Computed values

Crystal  Symmetry  System  Functional  Remark  Calculated electronic band gap [eV]
ordered Mo$_{0.5}$W$_{0.5}$O$_3$  P4mm  ε$_{biax}$ = -3% in the (001) plane  AM05  doubtful: the gap is so narrow that the bands may be crossed or inverted  0.09
Mo3 O12 Re1  Im$\bar{3}$m  -  HSE06 hybrid DFT  -  0.00
Cu3 Sc3 Se8 Si1  P$\bar{4}$  at the lattice parameters of Cu$_3$Ga$_3$SiSe$_8$  LC-ωPBE  -  7.40
Au1 Li2 S2 Se2 Ta1  Fmm2  -  evGW@r2SCAN  -  1.88